Simulation summary

We ran HSE06 on half-Heusler LiGaSi and found that its theoretical least direct gap is 2.14 eV. When Sc2Se2S [Fddd, #70] (temperature: 600, bands: hse06, carriers: electrons, doping: 19) is calculated with derived from AMSET without the carriers' screening of phonons (r2SCAN's bands fitted to HSE06's, with spin-orbit coupling), and from the phonons' Boltzmann equation (r2SCAN), the peak figure of merit with electrons at 600 K for the lattice scaled from 300 K is 0.253.